GdScO3 (space group P63/mmc) | r2SCAN shifted to the HSE06 gap | photon energy at which the direct absorption coefficient reaches 1 μm⁻¹: 5.82 eV | computed blueshift of the absorption onset from the bandgap: 1.01 eV | photon energy at which the direct absorption coefficient reaches 10 μm⁻¹: 6.39 eV | optical absorption coefficient for vertical transitions at a wavelength of 589 nm: 0.00 per μm | ideal solar conversion efficiency of a 0.5 micron thick PV cell without phonon-assisted absorption: 0.0 %
C3H2Cl3N3 (space group P21/c) | r2SCAN+rVV10 shifted to the HSE06 gap | photon energy at which the direct absorption coefficient reaches 1 μm⁻¹: 4.72 eV | computed blueshift of the absorption onset from the bandgap: 0.07 eV | photon energy at which the direct absorption coefficient reaches 10 μm⁻¹: 4.82 eV | optical absorption coefficient for vertical transitions at a wavelength of 589 nm: 0.00 per μm | ideal solar conversion efficiency of a 0.5 micron thick PV cell without phonon-assisted absorption: 0.0 %
Ge(SO4)2 (space group R3) | r2SCAN shifted to the HSE06 gap | photon energy at which the direct absorption coefficient reaches 1 μm⁻¹: 5.46 eV | computed blueshift of the absorption onset from the bandgap: 0.45 eV | photon energy at which the direct absorption coefficient reaches 10 μm⁻¹: 6.56 eV | optical absorption coefficient for vertical transitions at a wavelength of 589 nm: 0.00 per μm | ideal solar conversion efficiency of a 0.5 micron thick PV cell without phonon-assisted absorption: 0.0 %
Ba2SrUO6 (space group R-3) | r2SCAN shifted to the HSE06 gap | photon energy at which the direct absorption coefficient reaches 1 μm⁻¹: 4.81 eV | computed blueshift of the absorption onset from the bandgap: 0.59 eV | photon energy at which the direct absorption coefficient reaches 10 μm⁻¹: 5.18 eV | optical absorption coefficient for vertical transitions at a wavelength of 589 nm: 0.00 per μm | ideal solar conversion efficiency of a 0.5 micron thick PV cell without phonon-assisted absorption: 0.0 %
Tl2HgNpCl6 (space group R3) | r2SCAN+rVV10 shifted to the HSE06 gap | photon energy at which the direct absorption coefficient reaches 1 μm⁻¹: 2.79 eV | computed blueshift of the absorption onset from the bandgap: 0.09 eV | photon energy at which the direct absorption coefficient reaches 10 μm⁻¹: 4.28 eV | optical absorption coefficient for vertical transitions at a wavelength of 589 nm: 0.00 per μm | ideal solar conversion efficiency of a 0.5 micron thick PV cell without phonon-assisted absorption: 4.6 %
CsNpF6 (space group R-3) | r2SCAN shifted to the HSE06 gap | photon energy at which the direct absorption coefficient reaches 1 μm⁻¹: 6.38 eV | computed blueshift of the absorption onset from the bandgap: 2.88 eV | photon energy at which the direct absorption coefficient reaches 10 μm⁻¹: 6.68 eV | optical absorption coefficient for vertical transitions at a wavelength of 589 nm: 0.00 per μm | ideal solar conversion efficiency of a 0.5 micron thick PV cell without phonon-assisted absorption: 0.1 %
SrPbGeO4 (space group P212121) | r2SCAN shifted to the HSE06 gap | photon energy at which the direct absorption coefficient reaches 1 μm⁻¹: 4.84 eV | computed blueshift of the absorption onset from the bandgap: 0.06 eV | photon energy at which the direct absorption coefficient reaches 10 μm⁻¹: 4.89 eV | optical absorption coefficient for vertical transitions at a wavelength of 589 nm: 0.00 per μm | ideal solar conversion efficiency of a 0.5 micron thick PV cell without phonon-assisted absorption: 0.0 %
C18H8CuF4N2O4 (space group P-1) | r2SCAN+rVV10 shifted to the HSE06 gap | photon energy at which the direct absorption coefficient reaches 1 μm⁻¹: 3.80 eV | computed blueshift of the absorption onset from the bandgap: 0.09 eV | photon energy at which the direct absorption coefficient reaches 10 μm⁻¹: 4.91 eV | optical absorption coefficient for vertical transitions at a wavelength of 589 nm: 0.00 per μm | ideal solar conversion efficiency of a 0.5 micron thick PV cell without phonon-assisted absorption: 0.2 %
CsErVBr6 (space group P312) | r2SCAN+U+rVV10 shifted to the HSE06 gap (remark: 4f levels left out) | photon energy at which the direct absorption coefficient reaches 1 μm⁻¹: 4.29 eV | computed blueshift of the absorption onset from the bandgap: 0.11 eV | photon energy at which the direct absorption coefficient reaches 10 μm⁻¹: 5.99 eV | optical absorption coefficient for vertical transitions at a wavelength of 589 nm: 0.00 per μm | ideal solar conversion efficiency of a 0.5 micron thick PV cell without phonon-assisted absorption: 0.0 %
Bi2ZnTiO6 (space group Amm2) | r2SCAN shifted to the HSE06 gap | photon energy at which the direct absorption coefficient reaches 1 μm⁻¹: 4.17 eV | computed blueshift of the absorption onset from the bandgap: 0.28 eV | photon energy at which the direct absorption coefficient reaches 10 μm⁻¹: 4.76 eV | optical absorption coefficient for vertical transitions at a wavelength of 589 nm: 0.00 per μm | ideal solar conversion efficiency of a 0.5 micron thick PV cell without phonon-assisted absorption: 0.0 %
C12H14N2O6P2Zn (space group P-1) | r2SCAN+rVV10 shifted to the HSE06 gap | photon energy at which the direct absorption coefficient reaches 1 μm⁻¹: 4.18 eV | computed blueshift of the absorption onset from the bandgap: 0.15 eV | photon energy at which the direct absorption coefficient reaches 10 μm⁻¹: 4.25 eV | optical absorption coefficient for vertical transitions at a wavelength of 589 nm: 0.00 per μm | ideal solar conversion efficiency of a 0.5 micron thick PV cell without phonon-assisted absorption: 0.0 %
Pd(SO4)2·2H2O (space group P21/c) | r2SCAN+rVV10 shifted to the HSE06 gap | photon energy at which the direct absorption coefficient reaches 1 μm⁻¹: 3.04 eV | computed blueshift of the absorption onset from the bandgap: 0.03 eV | photon energy at which the direct absorption coefficient reaches 10 μm⁻¹: 3.27 eV | optical absorption coefficient for vertical transitions at a wavelength of 589 nm: 0.00 per μm | ideal solar conversion efficiency of a 0.5 micron thick PV cell without phonon-assisted absorption: 4.1 %